amorphous InGaZnO4 (a-InGaZnO4), O atom (bonded to 1 Ga and 3 Zn; 3.97 Å from the defect) at interstitial H (charge +1; as a hydroxyl; nearest metals Zn at 2.4 Å, Zn at 2.5 Å, Zn at 2.5 Å, In at 2.7 Å and Ga at 2.9 Å) | r2SCAN (remark: not checked against measurements; a learned potential made the glass; without the cell's charged background, about 0.2 eV higher per unit of positive charge; with the core hole its sign may differ) | O 1s XPS binding energy shift (initial-state approximation) referenced to the mean of all O sites in the defect-free film: 0.46 eV | initial-state O 1s core-level shift (CLS) from the same atom's binding energy in the pristine structure: 0.12 eV